Calculated properties

Q: What does r²SCAN+rVV10 give for Fd-3m SrPd2(100) with a Fm-3m palladium(100) overlayer, lattice match 2?
A: The work of interfacial separation is 3.07 J/m2, the shortest nearest-neighbor distance across the interface is 2.72 Å and the contact potential across the interface is 1.31 eV.

Q: What does r²SCAN+rVV10 give for Pm-3m HfRu(100) on P42/mnm SnO2(100), fit 3 (remark: this method failed a lab check: work of separation)?
A: The work of interfacial separation is 4.90 J/m2.